Calculated properties

gas-phase protolysis SiH(N(CH3)2)3 + HI → SiHI(N(CH3)2)2 + HN(CH3)2 by ωB97X-D3(BJ) → entropy of reaction at 298 K and 1 bar 36.5 J/(mol K), ΔZPE_rxn 15.2 kJ mol⁻¹
bare Mo(110), one impact of a neutral 50 eV Ar atom, incident along the normal, aimed at a point 0.1 Å from the middle of the widest gap between the top atoms, on a line that passes 1.56 Å from Mo at the top and 1.72 Å from Mo at the top, slab at 0 K, depths below the host's highest atom, negative above it by r²SCAN molecular dynamics (remark: one trajectory, not a mean) → distance between the projectile and the closest atom at time 209 fs 4.50 angstrom